DFT results

| formula | case | functional | remark | result |
|---|---|---|---|---|
| the aqueous cleavage of the Si-N bond of SiH3-NHSiH3 (a cluster model of hydrogen-rich nitride or polysilazane) by HF2⁻ | 3 further explicit waters, etchant at 1 mol/L, an alternative to the lowest path found, associative path | PBE0-D3(BJ)/SMD//B3LYP-D4 | this method missed its lab check; rough, as a constrained structure stands in for a saddle; ωB97M-V's Si-N barriers are far below those from measured etch rates | ΔG‡(25 °C, largest rise from reactants or any earlier minimum) 53.4 kJ mol⁻¹ |
| Si-O bond breaking (Ti silicate cluster: Si(OH)3-OTi(OH)3, etchant: HF + H3O⁺, solvent: water) | 3 further explicit waters, etchant at 1 mol/L, its parts already together, associative path | ωB97M-V/C-PCM//B3LYP-D4 | this method missed its lab check; the metal has fewer neighbors than in many solids, so may react far more easily than its film; the metal may hold too few waters; forms with a further bridge, which can be much lower, were left out | ΔG‡(25 °C, largest rise from reactants or any earlier minimum) 52.9 kJ mol⁻¹; per-bond log10 TST rate (rate in s⁻¹) for 1 M preassociated etchant at T = 25 °C 3.5 |
| H3PO4-induced splitting of In(OH)2(H2O)-NHIn(OH)2(H2O) (InN model cluster) at its In–N bond under aqueous conditions | 3 further explicit waters, etchant at 1 mol/L, an alternative to the lowest path found, a path on which the metal first binds the new group | PBE0-D3(BJ)/SMD//B3LYP-D4 | this method missed its lab check; the metal has fewer neighbors than in many solids, so may react far more easily than its film; the metal may hold too few waters; ωB97M-V's barriers on metals are below measured ones; forms with a further bridge, which can be much lower, were left out | ΔG‡(25 °C, largest rise from reactants or any earlier minimum) 82.5 kJ mol⁻¹ |
| aqueous cleavage of the Ti-N bond of Ti(OH)3-NHTi(OH)3 (a cluster model of the oxidised surface of a nitride of Ti) by HO2⁻ (keeping its O-O bond) | 3 further explicit waters, etchant at 1 mol/L, a path on which the metal first binds the new group | PBE0-D3(BJ)/SMD//B3LYP-D4 | this method missed its lab check; a lower path may exist; the metal has fewer neighbors than in many solids, so may react far more easily than its film; the metal may hold too few waters; ωB97M-V's barriers on metals are below measured ones; forms with a further bridge, which can be much lower, were left out | largest free energy barrier at 25 °C measured from the reactants or any preceding on- or off-pathway minimum 34.2 kJ mol⁻¹; log₁₀(k_TST/s⁻¹) per bond (25 °C, [etchant] = 1 M) 6.8 |
| aqueous cleavage of the Si-N bond of Si(NH2)3-NH2 (a cluster model of silicon nitride) by water (helped by NH4⁺) | 3 further explicit waters, etchant at 1 mol/L, associative path | PBE0-D3(BJ)/SMD//B3LYP-D4 | this method missed its lab check; ωB97M-V's Si-N barriers are far below those from measured etch rates | ΔG‡(25 °C, largest rise from reactants or any earlier minimum) 41.5 kJ mol⁻¹; log₁₀(k_TST/s⁻¹) per bond (25 °C, [etchant] = 1 M) 5.5 |
| Si–O bond scission in aqueous Si(OSiH3)F2-OSiH3, a molecular model of SiO2, by H2O with the aid of H3PO4 | 3 further explicit waters, etchant at 1 mol/L, an alternative to the lowest path found, associative path | ωB97M-V/SMD//B3LYP-D4 | this method missed its lab check | ΔG‡(25 °C, largest rise from reactants or any earlier minimum) 67.1 kJ mol⁻¹ |
| wet-etch step in which aqueous HF2⁻ cleaves the Si-Si bond of the Si(OSiH3)3-SiH3 cluster representing the silicon underlying the native oxide | 3 further explicit waters, etchant at 1 mol/L, associative path | LC-ωPBE-D3(BJ)/SMD//B3LYP-D4 | this method missed its lab check; B3LYP-D4 and ωB97M-V disagree, so the saddle may be misplaced | ΔG‡(25 °C, largest rise from reactants or any earlier minimum) 96.5 kJ mol⁻¹; log₁₀(k_TST/s⁻¹) per bond (25 °C, [etchant] = 1 M) -4.1 |
| hydrolytic cleavage of the Si–F bond in Si(OH)3-F in liquid water | 3 further explicit waters, in pure water, associative path | ωB97M-V/SMD//B3LYP-D4 | this method missed its lab check | ΔG‡(25 °C, largest rise from reactants or any earlier minimum) 76.1 kJ mol⁻¹; lg(k/s⁻¹) per bond from Eyring theory in pure H2O at 25 °C -0.5 |
| the aqueous cleavage of the Si-O bond of Si(OSiH3)2(OCH3)-OSiH3 (a cluster model of SiO2) by HF with H3O⁺ | 3 further explicit waters, etchant at 1 mol/L, its parts already together, an alternative to the lowest path found, associative path | PBE0-D3(BJ)/SMD//B3LYP-D4 | this method missed its lab check | ΔG‡(25 °C, largest rise from reactants or any earlier minimum) 70.2 kJ mol⁻¹ |
| OH⁻-induced rupture of the Si–C bond of Si(CH2SiH3)2(OH)-CH2SiH3 (a molecular model of SiC or SiCO) in aqueous media | 3 further explicit waters, etchant at 1 mol/L, associative path | PBE0-D3(BJ)/SMD//B3LYP-D4 | this method missed its lab check | ΔG‡(25 °C, largest rise from reactants or any earlier minimum) 125.9 kJ mol⁻¹; log₁₀(k_TST/s⁻¹) per bond (25 °C, [etchant] = 1 M) -9.3 |
| cleavage of the Ge–Si bond by aqueous HF2⁻ in the Ge(SiH3)(OH)2-SiH3 cluster model of SiGe | no further explicit waters, etchant at 1 mol/L, associative path | ωB97M-V/SMD//B3LYP-D4 | this method missed its lab check; with so few waters the separated reactants lie too high, so the etchant seems too reactive; ωB97M-V's barriers for Ge and SiGe are far above those from measured etch rates | ΔG‡(25 °C, largest rise from reactants or any earlier minimum) 115.9 kJ mol⁻¹; log₁₀(k_TST/s⁻¹) per bond (25 °C, [etchant] = 1 M) -7.5; log_10 of the per-bond second-order Eyring rate constant (M⁻¹ s⁻¹) at 25 °C in the dilute limit -7.5 |
| breaking of the Si-N bond by OH⁻(aq) in SiN_x modeled as the cluster Si(NHSiH3)(OH)2-NHSiH3 | 3 further explicit waters, etchant at 1 mol/L, an alternative to the lowest path found, associative path | PBE0-D3(BJ)/SMD//B3LYP-D4 | this method missed its lab check; ωB97M-V's Si-N barriers are far below those from measured etch rates | ΔG‡(25 °C, largest rise from reactants or any earlier minimum) 70.2 kJ mol⁻¹ |